Calculations on rhombohedral NaLa2NbO6 (R3, no. 146) with DFT (r2SCAN) yield a static relative permittivity of 22.5.
With DFT-PBEsol, we obtain for monoclinic CdZn5SSe5 (Cm, no. 8) (shear strain of +1.2% between the [001] and [010] directions) (remark: doubtful) a static relative permittivity of 10.1.
Calculations on orthorhombic In3AlP3As (Amm2, no. 38) with DFT-PBEsol (remark: doubtful) yield a static relative permittivity of 13.6.
With DFT-PBEsol, we obtain for tetragonal Mg5S3Te2 (I-4m2, no. 119) a static relative permittivity of 7.6.
With DFT-PBEsol, we obtain for CaOF (C2/m) a static relative permittivity of 8.3.
With DFT-PBEsol, we obtain for trigonal La2SeSHF (P3m1, no. 156) (superlattice, 1/1 stacking) a static relative permittivity of 16.7.
With r²SCAN+D3(BJ)-ATM, we obtain for Al2SnSe (I-42d) a static relative permittivity of 13.8.
Calculations on triclinic CsSiS3 (P-1, no. 2) (+0.75% uniaxial strain parallel to [100]) with DFT (r2SCAN) yield a static relative permittivity of 7.9.
Calculations on monoclinic Mg2TeS (Pm, no. 6) with DFT-PBEsol yield a static relative permittivity of 7.9.
Calculations on trigonal LiHgBiF6 (P3, no. 143) (+0.5% uniaxial strain parallel to [0001]) with DFT-PBEsol yield a static relative permittivity of 30.3.
With DFT (r2SCAN), we obtain for Mg2ZnCdS4 (I-4) a static relative permittivity of 7.5.
With DFT-PBEsol, we obtain for orthorhombic SrZn2O3 (Immm, no. 71) a static relative permittivity of 25.0.